DFT results

rhombohedral NiAlO3 (R-3)
functional: DFT (PBEsol)
formation energy: -1.86 eV per atom

rhombohedral In3GaNAs3 (R3m)
functional: MS1
formation energy: 0.09 eV per atom

Sc3AlC (P63/mmc)
functional: DFT (r2SCAN)
formation energy: -0.61 eV per atom

orthorhombic Zn2HfO4 (Imma)
functional: r²SCAN+rVV10
formation energy: -2.51 eV per atom

monoclinic ZrV2S2Se4 (C2/m)
functional: hybrid DFT (HSE06)
remark: doubtful: it includes the strain energy of another functional's geometry
formation energy: -1.10 eV per atom

trigonal TaPtS3Se (P3m1)
functional: DFT-LDA
remark: doubtful: it includes the strain energy of another functional's geometry
formation energy: -0.75 eV per atom

orthorhombic InGa3Sb3As (Pmm2)
functional: DFT (PBEsol)
formation energy: -0.12 eV per atom

cubic V7Ge (Pm-3)
functional: RPA@r²SCAN
remark: doubtful: it includes the strain energy of another functional's geometry
formation energy: -0.18 eV per atom